DFT results

Formula; System; Method; Remark; ¹¹⁵In quadrupolar coupling constant C_Q [MHz]
amorphous In-Ga-Zn-O (In:Ga:Zn = 2:1:3); "In atom (bonded to 6 O; to 5 O without the defect; 3.88 Å from the defect) at an O vacancy (charge 0; the missing O was bonded to 1 In, 1 Ga and 2 Zn; nearest metals Ga at 1.7 Å, In at 1.9 Å, Zn at 2.0 Å, Zn at 2.6 Å and Ga at 2.8 Å)"; HSE06 on r2SCAN geometries; "such values missed their lab check, which had only other elements; a learned potential made the glass; it may ionize in a larger cell"; 137